Task: estimate the r2SCAN+rVV10 result for iPrOH adsorbed on bare hexagonal La2O3(0001) (molecularly adsorbed at 0.83 per nm²).
Answer: shortest O-La bond length between adsorbate and surface 2.66 Å, shortest H-La bond length between adsorbate and surface 2.59 Å, d_min(H···O) of O-H···O hydrogen bonds, adsorbate H to acceptor 1.66 Å and largest change in O-H bond length on adsorption 0.040 Å